Co (111) surface (No. 225), film thickness 14.2 Å | DFT (PBE) | avg. NN distance rNN: 2.460 Å | slab thickness d between the centres of the outermost atoms: 12.13 Å | shortest interatomic distance: 2.440 Å
Fe2CoNiB2 (110) surface (No. 42), film thickness 5.3 Å | DFT (PBEsol) | avg. NN distance rNN: 2.033 Å | slab thickness d between the centres of the outermost atoms: 4.611 Å | shortest interatomic distance: 1.962 Å